DFT results

formula; space group; system; method; remark; result
vacancy on the O sublattice at the 180° ferroelectric domain wall on (010) in polar orthorhombic (Pca2₁) Hf0.5Zr0.5O2; -; with the tetragonal pattern kept and the polar layers in register, cations ordered in planes that alternate along c, at +1% biaxial strain across the polar axis, charge +2, defect at (0.25, 0.75, 0.25) of the non-polar parent's cell, 3-fold O site, one defect per 53 Å² of wall; r²SCAN on r²SCAN+rVV10 geometries; "not checked against measurements; the periodic cell distorts the wall's potential step; the wall slides freely from some places; the wall is held partway through a step, so it depends on the defects' spacing; uncorrected for its images' field, which can attract the wall"; defect–domain-wall binding energy (positive = attractive) 0.468 eV
gas-phase reaction RuH2(PF3)4 → RuH(PF3)4 + H; -; -; rev-vdW-DF2//PBE0-D3(BJ); not checked against measurements; molar enthalpy of reaction at 298 K 315.9 kJ/mol
the aqueous oxidation of the Si-H bond of Si(SiH3)(CH3)(OH)-H (a cluster model of silicon with carbon) by HO2⁻; -; 3 further explicit waters, etchant at 1 mol/L, multistep oxidation; PBE0-D3(BJ)/SMD//B3LYP-D4; "this method missed its lab check; the change with temperature is unreliable"; log10 k (Eyring, per bond, k in s⁻¹, 80 °C, 1 M etchant) 3.9
a-InGaZnO (In:Ga:Zn = 2:2:1); -; hydroxyl's O at interstitial H (charge +1); LAK on r²SCAN geometries; "such values missed their lab check; a learned potential made the glass; some sites include a lasting rearrangement of the glass"; "mean abs(C_Q) of ¹⁷O bonded to 2 In and 1 Ga (3 sites) 5.92 MHz; mean abs(C_Q) of ¹⁷O bonded to 2 In and 1 Zn (4 sites) 5.67 MHz; size of the quadrupole coupling C_Q of ¹⁷O (mean over the 3 sites where it's bonded to 3 In) 4.50 MHz; mean abs(C_Q) of ¹⁷O bonded to 1 In and 1 Ga (5 sites) 5.40 MHz; size of the quadrupole coupling C_Q of ¹⁷O (mean over the 4 sites where it's bonded to 1 In, 1 Ga and 1 Zn) 5.90 MHz; mean abs(C_Q) of ¹⁷O bonded to 1 In and 1 Zn (3 sites) 6.10 MHz"
dissociative attachment of a free electron to TaF2 (gas phase, products TaF⁻ and F); -; -; CCSD(T)//ωB97X-D3(BJ); "not checked against measurements; a ground state's spin is unsure"; reaction threshold energy from thermochemistry at 0 K 5.88 eV
β-silicon nitride; P63/m; H at an interstitial site, charge-state-specific ground-state geometry; HSE06; not checked against measurements; "ε(+1/-1) − E_v 3.33 eV; linear pressure coefficient of ε(+1/-1) − E_VBM 7 meV/GPa; linear pressure coefficient of E_CBM − ε(+1/-1) 7 meV/GPa"
non-crystalline InGaZnO4 formed by cooling at 3 kelvin per picosecond; -; "O atom (bonded to 1 In and 2 Ga; 2.99 Å from the defect) at an O vacancy (charge 0; the missing O was bonded to 1 In and 2 Ga; nearest metals Ga at 1.7 Å, In at 1.9 Å, Ga at 2.4 Å, In at 3.3 Å and Ga at 3.4 Å)"; HSE06 on r²SCAN geometries; "such values missed their lab check; a learned potential made the glass"; ¹⁷O quadrupole coupling constant (C_Q) 5.00 MHz
densified amorphous SiO2; -; one H2O molecule, at one cell's bottleneck, in a ring of 6 Si and 6 O atoms, centred 2.13 Å from the nearest atom of the undisturbed glass, closest contact H to O 1.92 Å, at the transition state; r²SCAN+rVV10; the glass is a bond-switching model; "net Bader charge on the molecule 0.00 e; maximum bond length in the molecule 0.972 Å; max. glass-atom displacement 0.38 Å; strain energy of the glass network 0.71 eV"
rutile tin dioxide; P42/mnm; Fe at the Sn position, charge 0, spin 2, about D2h symmetry, nucleus: Fe with 6 O at 1.91 to 2.06 Å, part of the defect and with the most spin; PBEsol on HSE06 geometries; -; net spin within the atom's Voronoi cell 3.265 electrons
the gas-phase oxidative addition Ru(PhEt) + NH3 → RuH(PhEt)(NH2); -; PhEt: ethylbenzene; transition-state theory with Eckart tunneling on ωB97M-V//ωB97X-D3(BJ) (ωB97X-V for some structures); "this method missed its lab check on rates; needs a change of spin, so may be far slower; may be far slower at low pressure"; "log₁₀ k_∞ at 100 °C (triplet PES, k_∞ in cm³ molec⁻¹ s⁻¹) -15.6; log₁₀ k_∞ at 200 °C (triplet PES, k_∞ in cm³ molec⁻¹ s⁻¹) -15.1; log₁₀ k_∞ at 300 °C (triplet PES, k_∞ in cm³ molec⁻¹ s⁻¹) -14.7; log₁₀ k_∞ at 400 °C (triplet PES, k_∞ in cm³ molec⁻¹ s⁻¹) -14.4"
a-InZnO (In:Zn = 1:3); -; "O atom (neighbours Zn at 1.92 Å (which has 3 O), Zn at 2.05 Å (4 O), Zn at 2.06 Å (4 O), In at 2.18 Å (5 O); 2.78 Å from the defect) at an O vacancy (charge +2; the missing O was bonded to 4 Zn; nearest metals Zn at 2.4 Å, Zn at 2.5 Å, Zn at 2.5 Å, Zn at 2.6 Å and Zn at 2.8 Å), 1 eV broadening applied, energy calibrant: measured ZnO peak"; r²SCAN with half a core hole; "such values missed their lab check; a learned potential made the glass"; "photon energy at which the O K-edge absorption cross section first reaches 0.25 Mb 531.54 eV; center of gravity of the O K-edge absorption from 528 to 548 eV 538.68 eV; position of the 1st of 4 absorption peaks at the O K edge 534.5 eV; absorption peak position E_peak at the O K edge (peak 2 of 4) 540.5 eV; hν at O K-edge XAS peak 3 of 4 543.2 eV; O K-edge XAS peak position (4th of 4 peaks) 546.1 eV"
gas-phase reaction WCl5 + Si(NH2)(OSiH3)3 → W(NH2)Cl4 + SiCl(OSiH3)3; -; "second reactant: a molecular model of an amino group on oxide; surface modeled: silicon oxynitride"; ωB97X-D3(BJ); -; "change in entropy from reactants to products at 298 K and 1 bar 6.9 J/(mol K); ZPE contribution to the enthalpy of reaction 2.7 kJ/mol"
formation of cyclo[C(CHC)CCHCHCH]* and H* from cyclo[C(CHCH)CCHCHCH]* on the Rh(211) facet; -; -; rev-vdW-DF2; -; "TS C···H distance (bond cleavage) 1.60 Å; magnitude of the imaginary frequency at the transition state in the rigid-slab approximation 797 cm-1; net Bader charge of the adsorbate at the transition state -0.69 e; ZPE correction to E_a,fwd -0.13 eV"
Cu self-diffusion along the Σ13 (320)[001] symmetric tilt grain boundary in fcc Cu; -; -; RPBE; "the same calculation in r2SCAN missed its lab check; may depend on the cell's width"; "V_Cu migration barrier along [2-30] 0.49 eV; Cu SIA migration energy along [2-30] 1.08 eV"
subsurface interstitial C under the Al/Sc-terminated Al3Sc(111) surface; -; 1.1 C atoms/nm², most stable site up to 2.15 Å deep; rev-vdW-DF2; -; "Δr_max (host atoms) 0.17 Å; lattice distortion energy of the host 0.18 eV"
dissociative attachment of a free electron to YH2(NH2) (gas phase, products YH(NH2)⁻ and H); -; -; ωB97M-V//ωB97X-D3(BJ); not checked against measurements; reaction threshold energy from thermochemistry at 0 K 2.39 eV
interstitial H in a stack of orthorhombic Hf0.5Zr0.5O2 between W(001) electrodes with 6.0 more O per nm²; -; d = 0.9 Å from the electrode's outermost plane, interface 2, 7.5×10¹³ cm^-2; HSE06; "one site in one model; only its sign was checked against measurements"; electron barrier shift (positive for an increase in effective work function) 0.11 eV
trigonal ditantalum nitride (Ta2N); P-31m; Al at the N position, most stable of the symmetry-inequivalent sites; r2SCAN; not checked against measurements; heat of solution of aluminum (references: bulk Al, N2) 7.26 eV
rutile-type TiO2 with 1 Al and 1 P substituted on the Ti sublattice per 8-formula-unit cell; -; stress-free P1 phase, most stable arrangement tested, ideal rutile frame with a ≤ b, single-domain state at fixed strain and 0 K; r²SCAN+rVV10 with PBEsol's Born charges and ε∞; "this method missed its lab check; the cell is polar, so this may be a frozen ferroelectric's response; undoped rutile TiO2 comes out much too soft"; "ε_r along c between E = −1 and +1 MV/cm 47.9; field-induced polarisation along c at 1 MV/cm, stiffer sense 3.98 μC/cm2; W_st at 1 MV/cm (along c, stiffer sense) 1.96 J/cm³; induced polarization P_ind at E = 1 MV/cm (along c, softer polarity) 4.33 μC/cm2; energy storage density at 1 MV/cm in the softer direction along the c axis 2.18 J/cm³"
wurtzite GaN with Lu on 16.7% of the cation sites; -; (0001) film at 0% biaxial strain, one quasi-random Ga40Lu8N48 cell; r²SCAN+rVV10; -; "volume/cation 24.14 Å³; ratio of lattice constants c/a 1.602; mean dimensionless internal parameter, u 0.3811; mean in-plane stress (tensile positive) 0.0 GPa"
host Hf-O bond close to the interface of an amorphous HfO2 film on amorphous InGa3Zn2O8; -; 1.7 Å into the amorphous HfO2 from interface 1, total charge 0, reaction: Hf-O + H2 → Hf-H + H-O; r²SCAN+rVV10 + transition-state theory with a kT/h prefactor; "one path at one site in one model; not checked against measurements"; "common logarithm of the forward rate coefficient in s⁻¹, with zero-point correction, at 125 °C -3.4; common logarithm of the forward rate coefficient in s⁻¹, with zero-point correction, at 400 °C 3.5; log10 of the reverse-reaction rate per second with zero-point vibrational energy correction, 125 °C 6.3; log10 of the reverse-reaction rate per second with zero-point vibrational energy correction, 400 °C 9.2"
gas-phase reaction In(NHtBu)3 → In(NH2)(NHtBu)2 + Me2C=CH2; -; -; ωB97M-V//PBE0-D3(BJ); not checked against measurements; "one-step activation enthalpy at 298 K 259.7 kJ/mol; Gibbs free energy of activation at 298 K and 1 bar (one step) 261 kJ/mol; Gibbs free energy of activation at 500 K and 1 bar (one step) 263 kJ/mol; Gibbs free energy of activation at 700 K and 1 bar (one step) 264 kJ/mol"
wurtzite GaN with Y on 16.7% of the cation sites; -; (0001) film at -1% biaxial strain, one quasi-random Ga40Y8N48 cell; LDA; not checked against measurements; "unit-cell edge length a 3.225 Å; lattice constant c 5.247 Å"
face-centered tetragonal indium; -; -; r2SCAN; not checked against measurements; "closed hole pocket share of the Fermi surface area 88 %; fraction of the total Fermi surface area in closed electron pockets 12 %"